Within r2SCAN+rVV10, a shorted capacitor of polar (Pca21) Hf0.5Zr0.5O2 (111) between Pt(111) electrodes (10 cation planes thick, ordered alloy, fcc Pt strained to fit the film, abrupt single-domain model, polarization counted from cubic fluorite, planes counted from the interface that the polarization points away from) (remark: not checked against measurements; an electrode reconstructed) is found to have a density of states at the Fermi level in cation plane 1 of 0.028 per eV per cation, a density of states at the Fermi level in cation plane 2 of 0.0018 per eV per cation, a density of states at the Fermi level in cation plane 3 of 9.1e-05 per eV per cation, a density of states at the Fermi level in cation plane 4 of 5e-06 per eV per cation, a density of states at the Fermi level in cation plane 5 of 2.9e-07 per eV per cation and a density of states at the Fermi level in cation plane 6 of 3.5e-07 per eV per cation. Within r2SCAN+rVV10, a shorted capacitor of polar (Pca21) ZrO2 (001) between Si-ended WSi2(001) electrodes (8 cation planes thick, tetragonal WSi2 strained to fit the film, abrupt single-domain model, polarization counted from cubic fluorite, polarized from bottom to top, with one O moved from the film's outermost layer into the electrode at the bottom interface, one per 53 Å², neutral cell, planes counted from the interface that the polarization points away from) (remark: not checked against measurements) is found to have a density of states at the Fermi level in cation plane 1 of 0.049 per eV per cation, a density of states at the Fermi level in cation plane 2 of 0.0017 per eV per cation, a density of states at the Fermi level in cation plane 3 of 0.00013 per eV per cation, a density of states at the Fermi level in cation plane 4 of 1.3e-05 per eV per cation, a density of states at the Fermi level in cation plane 5 of 2.3e-05 per eV per cation and a density of states at the Fermi level in cation plane 6 of 0.00032 per eV per cation. a short-circuited NbN(111)/Al$_{0.86}$B$_{0.14}$N(0001)/NbN(111) capacitor with a wurtzite film and N-terminated electrodes (N = 8 cation planes, ordered alloy, minority cation in zigzag chains, rock-salt NbN strained to the film, single domain, planes counted from the interface the polarization is directed away from) was studied in r2SCAN+rVV10 (remark: not checked against measurements; an electrode reconstructed; an interface reacted), where its density of states at the Fermi level in cation plane 1 equals 0.00049 per eV per cation, its density of states at the Fermi level in cation plane 2 equals 4.6e-05 per eV per cation, its density of states at the Fermi level in cation plane 3 equals 5.3e-06 per eV per cation, its density of states at the Fermi level in cation plane 4 equals 3.9e-06 per eV per cation, its density of states at the Fermi level in cation plane 5 equals 2.5e-05 per eV per cation and its density of states at the Fermi level in cation plane 6 equals 0.00015 per eV per cation. a shorted capacitor of polar (Pca21) ZrO2 (001) between Mo(110) electrodes (8 cation planes thick, bcc Mo strained to fit the film, abrupt single-domain model, polarization counted from cubic fluorite, polarized from bottom to top, with one O moved from the film's outermost layer into the electrode at the top interface, one per 80 Å², neutral cell, planes counted from the interface that the polarization points away from) was studied in r2SCAN+rVV10 (remark: not checked against measurements), where its density of states at the Fermi level in cation plane 1 equals 0.087 per eV per cation, its density of states at the Fermi level in cation plane 2 equals 0.0048 per eV per cation, its density of states at the Fermi level in cation plane 3 equals 0.00026 per eV per cation, its density of states at the Fermi level in cation plane 4 equals 2.6e-05 per eV per cation, its density of states at the Fermi level in cation plane 5 equals 5.6e-05 per eV per cation and its density of states at the Fermi level in cation plane 6 equals 0.00069 per eV per cation. a shorted capacitor of polar (Pca21) Hf0.5Zr0.5O2 (001) between Ti-ended TiN(111) electrodes (8 cation planes thick, ordered alloy, rock-salt TiN strained to fit the film, abrupt single-domain model, polarization counted from cubic fluorite, with Zr in place of all the outermost cations at its top interface, polarized toward the top interface, planes counted from the interface that the polarization points away from) was studied in r2SCAN+rVV10 (remark: not checked against measurements), where its density of states at the Fermi level in cation plane 1 equals 0.24 per eV per cation, its density of states at the Fermi level in cation plane 2 equals 0.015 per eV per cation, its density of states at the Fermi level in cation plane 3 equals 0.0023 per eV per cation, its density of states at the Fermi level in cation plane 4 equals 0.00043 per eV per cation, its density of states at the Fermi level in cation plane 5 equals 0.0015 per eV per cation and its density of states at the Fermi level in cation plane 6 equals 0.016 per eV per cation. a short-circuited Ir(001)/PbZr$_{0.5}$Ti$_{0.5}$O$_{3}$(001)/Ir(001) capacitor with a tetragonal P4mm film (16 cation planes thick, ending in (Zr,Ti)O2 below and PbO above, ordered alloy, fcc Ir strained to fit the film, abrupt single-domain model, polarized toward the top interface, planes counted from the interface that the polarization points away from) was studied in r2SCAN+rVV10 (remark: not checked against measurements), where its density of states at the Fermi level in cation plane 1 equals 0.071 per eV per cation, its density of states at the Fermi level in cation plane 2 equals 0.0028 per eV per cation, its density of states at the Fermi level in cation plane 3 equals 0.00078 per eV per cation, its density of states at the Fermi level in cation plane 4 equals 0.00010 per eV per cation, its density of states at the Fermi level in cation plane 5 equals 1.8e-05 per eV per cation and its density of states at the Fermi level in cation plane 6 equals 6.7e-06 per eV per cation.